First-principles data

diamond-cubic Ge, Au at an interstitial site / r2SCAN with HSE06 band edges (remark: a lower state may be missing; the guest may have taken a host atom's site; this method missed its lab check) / lowest stable charge: -1 e
zinc-blende GaSb (F$\bar{4}$3m, #216), Si at an interstitial site / DD-RSH-CAM (remark: a lower state may be missing; a charge may not be stable; a further charge may be stable; this method missed its lab check) / lowest stable charge: -1 e